Simulation summary

Q: What does optB88-vdW//rev-vdW-DF2 give for hydrogen transfer from adsorbed SiH₂CH₃ to the Si-terminated (101̄1) surface of hexagonal MoSi₂ to form adsorbed SiHCH₃ (remark: the same calculation in rev-vdW-DF2 missed its lab check)?
A: The activation energy from the adsorbed reactant is 0.28 eV.

Q: What does rev-vdW-DF2 give for the reaction Zn(C2H5)(dmap)* → Zn(dmap)* + C2H5* on Ni(111) (dmap: 1-dimethylamino-2-propoxide) (remark: this method missed its lab check)?
A: The activation energy from the adsorbed reactant is 0.29 eV and the E_a,app (from the gas-phase reactant) is -2.02 eV.

Task: estimate the rev-vdW-DF2 result for CH₂C* → CH₂* + C* on Ru/Si-terminated RuSi(110) (CsCl structure) (remark: this method missed its lab check).
Answer: activation energy from the adsorbed reactant 2.20 eV

Q: What does r2SCAN+rVV10//rev-vdW-DF2 give for CNC(CH₂)NC* → CH₂CNC* + CN* on CH-precovered Ru(0001) (7.9 CH/nm²) (lateral cell area: 1.02 nm²) (remark: the same calculation in rev-vdW-DF2 missed its lab check on clean surfaces' barriers; the layer rearranges into a lower form than its reference; the layer has a lower arrangement that the search missed; counts from the reactant's rearranged layer)?
A: The activation energy from the adsorbed reactant is 1.30 eV and the reverse barrier referenced to the products adsorbed separately is 1.15 eV.

Q: What does r2SCAN+rVV10//rev-vdW-DF2 give for the reaction Ir(acac)(CO)2* → Ir(CO)2* + acac* on Ir(211) (acac: acetylacetonate) (remark: the same calculation in rev-vdW-DF2 missed its lab check; the barrier may be too low, as DFT didn't follow the whole path)?
A: The activation energy from the adsorbed reactant is 0.10 eV and the E_a,app (from the gas-phase reactant) is -4.99 eV.

Task: estimate the optB88-vdW//rev-vdW-DF2 result for the reaction SiH2OC(CH3)(CHC(CH3)(O))* → acac* + SiH2* on Ni/Si-terminated NiSi(010) (axes b < a < c) (acac: acetylacetonate) (remark: the same calculation in rev-vdW-DF2 missed its lab check).
Answer: activation energy from the adsorbed reactant 0.12 eV

Q: What does rev-vdW-DF2 give for CHC* → CH* + C* on Si-terminated TaSi₂(101̄2) (remark: this method missed its lab check)?
A: The activation energy from the adsorbed reactant is 1.12 eV.

Q: What does r2SCAN+rVV10//rev-vdW-DF2 give for N₂H₄* → NH₂NH* + H* on Mo(110) already carrying 3.6 × 10¹⁴ Br adatoms/cm² (lateral cell area: 1.12 nm²) (remark: the same calculation in rev-vdW-DF2 missed its lab check on clean surfaces' barriers)?
A: The activation energy from the adsorbed reactant is 0.66 eV, the reverse barrier referenced to the products adsorbed separately is 1.76 eV and the difference in gas-referenced transition-state energy between the covered and clean surfaces (covered − clean) is 0.08 eV.

Q: What does r2SCAN+rVV10//rev-vdW-DF2 give for *CH₃NH₂ → *CH₂NH₂ + *H on C54-TiSi₂(111) (Si-terminated) (remark: the same calculation in rev-vdW-DF2 missed its lab check; the barrier may be too low, as DFT didn't follow the whole path)?
A: The activation energy from the adsorbed reactant is 1.44 eV and the E_a,app (from the gas-phase reactant) is 0.50 eV.

Task: estimate the rev-vdW-DF2 result for surface decomposition of CH₃N* to CH₂N* + H* on the Si termination of Mo₅Si₃(110) (remark: this method missed its lab check).
Answer: activation energy from the adsorbed reactant 1.06 eV

Task: estimate the rev-vdW-DF2 result for the reaction CHCHC* → CCHC* + H* on Rh(111) precovered with 7.9 O per nm² (1.01 nm² cell) (remark: this method missed its lab check on clean surfaces' barriers; the layer rearranges into a higher form than its reference, and a lower one may exist; the search may have missed a lower arrangement of the layer).
Answer: activation energy from the adsorbed reactant 1.02 eV, reverse barrier referenced to the products adsorbed separately 0.39 eV and difference in gas-referenced transition-state energy between the covered and clean surfaces (covered − clean) 1.94 eV

Q: What does rev-vdW-DF2 give for cleavage of a bond to H in SiH₃N(C(CH₃)(NCH₃))(CH₃)* forming SiH₂N(C(CH₃)(NCH₃))(CH₃)* and H* on copper (111) (remark: this method missed its lab check; it probably has a faster way to split)?
A: The activation energy from the adsorbed reactant is 0.04 eV and the E_a,app (from the gas-phase reactant) is -0.86 eV.

Q: What does RPBE//rev-vdW-DF2 give for the reaction CH2CH* → CH2* + CH* on N/Ti-terminated TiN(100)?
A: The activation energy from the adsorbed reactant is 2.52 eV.

Task: estimate the rev-vdW-DF2 result for the reaction Al(CH3)3Br* → Al(CH3)2Br* + CH3* on Al-terminated Al3Ta(110) (remark: this method missed its lab check).
Answer: activation energy from the adsorbed reactant 0.40 eV

Task: estimate the optB88-vdW//rev-vdW-DF2 result for Mo(NH)Br₃* → MoNBr₃* + H* on the Mo/N-terminated β-Mo₂N(001) surface (remark: the same calculation in rev-vdW-DF2 missed its lab check; the program warned about an electronic state).
Answer: activation energy from the adsorbed reactant 1.04 eV

Task: estimate the optB88-vdW//rev-vdW-DF2 result for the surface reaction C₂H₅(a) → CH₃(a) + CH₂(a) on Si-terminated MnP-structured RhSi(011) (axes b < a < c) (remark: the same calculation in rev-vdW-DF2 missed its lab check).
Answer: activation energy from the adsorbed reactant 2.29 eV

Q: What does RPBE//rev-vdW-DF2 give for the CH₃CHCH₂* → CH₃CHCH* + H* step on the Si-terminated PtSi(011) slab (axes b < a < c)?
A: The activation energy from the adsorbed reactant is 1.78 eV and the E_a,app (from the gas-phase reactant) is 0.68 eV.

Q: What does rev-vdW-DF2 give for SiBrCl₃(a) → SiBrCl₂(a) + Cl(a) on the Si-terminated (112) face of the tetragonal polymorph of WSi₂ (remark: this method missed its lab check; a lower path, on which other bonds change too, may exist)?
A: The activation energy from the adsorbed reactant is 0.73 eV and the E_a,app (from the gas-phase reactant) is 0.28 eV.

Task: estimate the optB88-vdW//rev-vdW-DF2 result for the reaction Al(Me-amd)Cl2* → AlCl2* + Me-amd* on Al/Sc-terminated Al3Sc(111) (Me-amd: N,N'-dimethylacetamidinate) (remark: the same calculation in rev-vdW-DF2 missed its lab check; a pose with a barely broken bond is lower).
Answer: activation energy from the adsorbed reactant 0.36 eV

Q: What does optB88-vdW//rev-vdW-DF2 give for detachment of CH₂CHCH₂ from surface-bound Co(CH₂CHCH₂), with both CH₂CHCH₂ and Co staying adsorbed, on Co/Si-terminated CoSi(100) (remark: the same calculation in rev-vdW-DF2 missed its lab check; DFT didn't follow the whole path)?
A: The activation energy from the adsorbed reactant is 1.12 eV.

Task: estimate the RPBE//rev-vdW-DF2 result for surface decomposition of Al(C₂H₅)₂I* to Al(C₂H₅)₂* + I* on the Al termination of Al₃Ti(110).
Answer: activation energy from the adsorbed reactant 0.09 eV and E_a,app (from the gas-phase reactant) -0.21 eV

Task: estimate the rev-vdW-DF2 result for the SiFI* → SiF* + I* step on the Ni-terminated δ-Ni₂Si(100) slab (axes b < a < c) (remark: this method missed its lab check; an adsorbate has partly split; the saddle is mainly another motion than the bond's breaking).
Answer: activation energy from the adsorbed reactant 0.25 eV

Q: What does rev-vdW-DF2 give for *CH₃C(CH)NCHCHNC(CH₃)CH₃ → *CH₃C(CH)NCHCHNC(CH₂)CH₃ + *H on the Al/Ni-terminated NiAl(110) facet (remark: this method missed its lab check)?
A: The activation energy from the adsorbed reactant is 0.87 eV.

Q: What does rev-vdW-DF2 give for Ta(NH₂)F₃(ads) → Ta(NH)F₃(ads) + H(ads) on ε-TaN(101̄1) (N termination) (remark: this method missed its lab check)?
A: The activation energy from the adsorbed reactant is 1.07 eV.